Cu2InAlSe4 [I-4] by r2SCAN -> hole polaron mass 1.2 m_e
Cu2Ga2TeSe3 [No. 5] by r2SCAN -> hole polaron mass 0.43 m_e
chalcopyrite silver gallium sulfide by r2SCAN -> hole polaron mass 0.96 m_e
AlBS3 [No. 36] by r2SCAN+rVV10 and r2SCAN -> hole polaron mass 1.8 m_e
Cd2OS [No. 122] by r2SCAN -> hole polaron mass 1.2 m_e
Cd3BeTe4 [No. 215] by r2SCAN+rVV10 and r2SCAN -> hole polaron mass 0.89 m_e
Al2BiP [No. 122] by r2SCAN+rVV10 and r2SCAN -> hole polaron mass 0.51 m_e
pseudobrookite-type Ga2TiO5 by r2SCAN -> hole polaron mass 3.5 m_e
CaBiO3 [R3] by r2SCAN -> hole polaron mass 9.2 m_e
BaSrV4N8 [No. 162] by r2SCAN -> hole polaron mass 3.4 m_e
terbium tantalate (TbTaO4) [No. 15] by r2SCAN -> hole polaron mass 6.9 m_e
Sm2ReO5 [No. 85] by r2SCAN -> hole polaron mass 6.4 m_e
Li2PbGeS4 [No. 121] by r2SCAN -> hole polaron mass 1.7 m_e
CdZnTeSe [No. 24] by r2SCAN+rVV10 and r2SCAN -> hole polaron mass 0.62 m_e
Tm2OS2 [P21/c] by r2SCAN -> hole polaron mass 1.6 m_e
Cd3TeS2 [Fdd2] by r2SCAN+rVV10 and r2SCAN -> hole polaron mass 0.80 m_e
SrSb2O4 [No. 12] by r2SCAN+rVV10 and r2SCAN -> hole polaron mass 5.9 m_e
AgMg2AlSe4 [No. 121] by r2SCAN+rVV10 and r2SCAN -> hole polaron mass 2.9 m_e
HfSnO4 [I-4m2] by r2SCAN -> hole polaron mass 9.7 m_e
SrLaCuSe2S [No. 63] by r2SCAN+rVV10 and r2SCAN -> hole polaron mass 1.9 m_e
AgMg2GaTe4 [No. 121] by r2SCAN+rVV10 and r2SCAN -> hole polaron mass 0.69 m_e
Rb2Ba3Cu2Sb2S10 [No. 12] by r2SCAN+rVV10 and r2SCAN -> hole polaron mass 8.6 m_e
lithium indium molybdate (LiInMo2O8) [No. 15] by r2SCAN -> hole polaron mass 10 m_e
Mg2CdTeSe2 [No. 36] by r2SCAN+rVV10 and r2SCAN -> hole polaron mass 1.4 m_e
Cu2Al2Te3Se [No. 5] by r2SCAN+rVV10 and r2SCAN -> hole polaron mass 0.46 m_e
MgCd2ZnO4 [No. 74] by r2SCAN -> hole polaron mass 1.9 m_e
HfAuIn [F-43m] by r2SCAN -> hole polaron mass 0.89 m_e
CdSnAsP [Cc] by r2SCAN+rVV10 and r2SCAN -> hole polaron mass 0.22 m_e
LaCuO3 [No. 40] by r2SCAN -> hole polaron mass 16 m_e
BeZnGe2As4 [No. 82] by r2SCAN -> hole polaron mass 0.31 m_e
AlO(OH) [Cmc21] by r2SCAN+rVV10 and r2SCAN -> hole polaron mass 5.3 m_e
tungsten dinitride (WN2) [No. 181] by r2SCAN -> hole polaron mass 1.2 m_e